DFT results

According to B3LYP-D4/C-PCM with no outer waters, [Co(SO<sub>4</sub>)(OH)(H<sub>2</sub>O)<sub>4</sub>]- (solvent: water) (octahedral, quartet, ligand bound by 1 sulfuryl O; ligand, in any protonation state: sulfate) has a O-H bond length of the most positive H of 0.971 Å, a zero-point energy of 334.9 kJ/mol and a coordination number of Co of 6. According to B3LYP-D4/C-PCM with no outer waters, aqueous [Fe(C2H4NO2)2(H2O)2]⁺ (octahedral, sextet, ligand bound by 2 amine N and 2 carboxyl O; ligand, in any protonation state: glycinate) has a O-H bond length of the most positive H of 0.973 Å, a zero-point energy of 499.1 kJ/mol and a coordination number of Fe of 6. According to B3LYP-D4/C-PCM with no outer waters, [WO<sub>3</sub>(OH)]- (solvent: water) (four-coordinate tetrahedral, total spin 0) has a O-H bond length of the most positive H of 0.972 Å, a zero-point energy of 54.7 kJ/mol and a coordination number of W of 4. At the B3LYP-D4/C-PCM with no outer waters level, C<sub>2</sub>H<sub>3</sub>O<sub>3</sub>⁻(aq) (singlet, protonated at alcohol O; ligand, in any protonation state: glycolate) shows a O-H bond length of the most positive H of 0.979 Å and a zero-point energy of 140.9 kJ/mol. According to B3LYP-D4/C-PCM with no outer waters, aqueous [Sn(C5H7O2)(H2O)2]⁺ (distorted seesaw, singlet, ligand bound by 2 carbonyl O; ligand, in any protonation state: acetylacetonate) has a O-H bond length of the most positive H of 0.972 Å, a zero-point energy of 416.4 kJ/mol and a coordination number of Sn of 4. At the B3LYP-D4/C-PCM with no outer waters level, [Co(H<sub>3</sub>SiO<sub>4</sub>)<sub>2</sub>(H<sub>2</sub>O)<sub>4</sub>] dissolved in water (octahedral, quartet, ligand bound by 2 O, protonated at O ×6; ligand, in any protonation state: silicate) shows a O-H bond length of the most positive H of 0.971 Å, a zero-point energy of 512.4 kJ/mol and a coordination number of Co of 6. According to B3LYP-D4/C-PCM with no outer waters, Bi(CH<sub>3</sub>N<sub>5</sub>)(OH)(H<sub>2</sub>O)<sub>5</sub>²⁺ (aq) (distorted pentagonal bipyramidal, singlet, ligand bound by 1 ring N, protonated at ring N; ligand, in any protonation state: 5-aminotetrazolate) has a O-H bond length of the most positive H of 0.973 Å, a zero-point energy of 521.6 kJ/mol and a coordination number of Bi of 7. At the B3LYP-D4/C-PCM with no outer waters level, the aqueous species VO(H<sub>2</sub>O<sub>2</sub>)(O<sub>2</sub>)(H<sub>2</sub>O)<sub>3</sub>⁺ (distorted pentagonal bipyramidal, singlet, ligand bound by 2 O and 1 OH, protonated at O and coordinated O; ligand, in any protonation state: peroxide) shows a O-H bond length of the most positive H of 0.978 Å, a zero-point energy of 303.7 kJ/mol and a coordination number of V of 7. At the B3LYP-D4/C-PCM with no outer waters level, [Ta(C<sub>2</sub>F<sub>3</sub>O<sub>2</sub>)(OH)<sub>4</sub>(H<sub>2</sub>O)] dissolved in water (distorted octahedral, singlet, ligand bound by 1 carboxyl O; ligand, in any protonation state: trifluoroacetate) shows a O-H bond length of the most positive H of 0.972 Å, a zero-point energy of 272.3 kJ/mol and a coordination number of Ta of 6. At the B3LYP-D4/C-PCM with no outer waters level, [Fe(NO<sub>3</sub>)<sub>3</sub>(H<sub>2</sub>O)<sub>2</sub>] dissolved in water (pentagonal bipyramidal, sextet, ligand bound by 5 O; ligand, in any protonation state: nitrate) shows a O-H bond length of the most positive H of 0.973 Å, a zero-point energy of 257.9 kJ/mol and a coordination number of Fe of 7. At the B3LYP-D4/C-PCM with no outer waters level, Ce(NO<sub>3</sub>)(H<sub>2</sub>O)<sub>8</sub>²⁺ (aq) (capped square antiprismatic, doublet, ligand bound by 1 O; ligand, in any protonation state: nitrate) shows a O-H bond length of the most positive H of 0.970 Å, a zero-point energy of 545.2 kJ/mol and a coordination number of Ce of 9. According to B3LYP-D4/C-PCM with no outer waters, aqueous [Cu(C3H4N2)(OH)(H2O)3]⁺ (square pyramidal, doublet, ligand bound by 1 ring N, protonated at ring N; ligand, in any protonation state: imidazole) has a O-H bond length of the most positive H of 0.972 Å, a zero-point energy of 418.5 kJ/mol and a coordination number of Cu of 5. At the B3LYP-D4/C-PCM with no outer waters level, Co(NH<sub>3</sub>)<sub>5</sub>(OH)²⁺ (aq) (octahedral coordination, spin singlet) shows a O-H bond length of the most positive H of 0.968 Å, a zero-point energy of 556.5 kJ/mol and a coordination number of Co of 6. At the B3LYP-D4/C-PCM with no outer waters level, [MoOF<sub>2</sub>(OH)<sub>3</sub>]2− in water (doublet state, octahedral geometry) shows a O-H bond length of the most positive H of 0.970 Å, a zero-point energy of 117.2 kJ/mol and a coordination number of Mo of 6. According to B3LYP-D4/C-PCM with no outer waters, the aqueous species Ru(OH)<sub>3</sub>(H<sub>2</sub>O)<sub>3</sub>⁺ (octahedrally coordinated, triplet spin state) has a O-H bond length of the most positive H of 0.973 Å, a zero-point energy of 307.5 kJ/mol and a coordination number of Ru of 6. At the B3LYP-D4/C-PCM with no outer waters level, the aqueous species Sc(OH)<sub>2</sub>(H<sub>2</sub>O)<sub>4</sub>⁺ (octahedral coordination, spin singlet) (remark: a structure keeps a stray imaginary mode) shows a O-H bond length of the most positive H of 0.971 Å, a zero-point energy of 315.3 kJ/mol and a coordination number of Sc of 6.